Computed values

Task: estimate the RPBE-D3//r2SCAN+rVV10 result for SiMe3(NMe2) adsorbed on chlorinated rutile TiO2(110), with 2.6 terminal Cl and 2.6 bridging Cl per nm² (adsorbed without dissociation, 0.87/nm²) (remark: not checked against measurements; the gap nearly closes, so it's sensitive to the cell and method; depends on the slab's thickness).
Answer: adsorption energy, negative when adsorption is favourable -0.88 eV

Task: estimate the ωB97M-V//r2SCAN+rVV10 result for SnCl4/α-Al2O3(0001) (clean surface) (adsorbed without dissociation, 0.73/nm²) (remark: not checked against measurements; partly dissociated, with a bond stretched by over 18%; at best metastable, as a reacted form is lower in r2SCAN+rVV10).
Answer: adsorption energy, negative when adsorption is favourable -2.50 eV

Task: estimate the optB88-vdW//rev-vdW-DF2 result for CO adsorbed on Ir(211) (remark: the same calculation in rev-vdW-DF2 missed its lab check).
Answer: surface binding energy of the adsorbate, Eb (negative if bound) -2.40 eV and formation energy (gas-phase references: CH4, H2O, H2) 0.23 eV

Task: estimate the RPBE-D3//r2SCAN+rVV10 result for atomic N adsorbed on chlorinated monoclinic HfO2(-111), with 2.3 terminal Cl and 6.9 bridging Cl per nm² (at an adsorbate coverage of 0.76 per square nanometre) (remark: not checked against measurements; at best metastable, as a reacted form is lower in r2SCAN+rVV10).
Answer: adsorption energy, negative when adsorption is favourable -1.01 eV and E_ads (vs. ½ N2) 4.05 eV

Q: What does r2SCAN+rVV10 give for atomic N adsorbed on bare α-quartz SiO2(0001), closed by siloxane bridges (at an adsorbate coverage of 0.70 per square nanometre) (remark: not checked against measurements; at best metastable, as a reacted form is lower in r2SCAN+rVV10)?
A: The adsorption energy, negative when adsorption is favourable is -0.07 eV and the E_ads (vs. ½ N2) is 4.73 eV.

Task: estimate the r2SCAN+rVV10 result for hexafluoroacetylacetone (enol) adsorbed on Si0.5Ge0.5(100)-(2×1), with one Cl on each dimer atom (adsorbed without dissociation, 0.82/nm²) (remark: not checked against measurements; one random arrangement of the alloy).
Answer: adsorption energy, negative when adsorption is favourable -0.43 eV

Task: estimate the rev-vdW-DF2 result for CO on O-precovered Mo(110) (8.0 O/nm²) (A = 1.12 nm²) (remark: this method missed its lab check on clean surfaces).
Answer: surface binding energy of the adsorbate, Eb (negative if bound) -1.49 eV and E_ads − E_ads(clean surface), positive if weaker 0.48 eV

Q: What does RPBE//rev-vdW-DF2 give for Ti(CH3)2Cp2 adsorbed on Si-terminated C54-TiSi2(111) (remark: the same calculation in rev-vdW-DF2 missed its lab check)?
A: The surface binding energy of the adsorbate, Eb (negative if bound) is 0.37 eV and the formation energy with Ti(s), CH4(g) and H2(g) as reference states is 13.69 eV.

Q: What does ωB97M-V//r2SCAN+rVV10 give for SnCl4 adsorbed on bare Si(100), with buckled dimers (p(2×2)) (coverage 0.85 per nm², intact) (remark: the same calculation in r2SCAN+rVV10 missed its lab check; partly dissociated, with a bond stretched by over 18%; at best metastable, as a reacted form is lower in r2SCAN+rVV10)?
A: The adsorption energy, negative when adsorption is favourable is -4.24 eV.

Task: estimate the rev-vdW-DF2 result for Hf(NMe2)4 adsorbed on bare Ru(0001) (coverage 0.99 per nm², intact) (remark: the same calculation in r2SCAN+rVV10 missed its lab check).
Answer: adsorption energy, negative when adsorption is favourable -3.34 eV

Q: What does r2SCAN+rVV10 give for SiCl2 adsorbed on a bare CoSi2(111) slab with a Si-Co-Si surface trilayer (adsorbed without dissociation, 0.91/nm²) (remark: not checked against measurements)?
A: The adsorption energy, negative when adsorption is favourable is -2.90 eV.

Q: What does r2SCAN+rVV10 give for SiMe3(NMe2) adsorbed on hydroxylated β-Ga2O3(010), with 5.8 terminal OH and 5.8 bridging OH per nm² (adsorbed without dissociation, 0.73/nm²) (remark: not checked against measurements)?
A: The adsorption energy, negative when adsorption is favourable is -0.95 eV.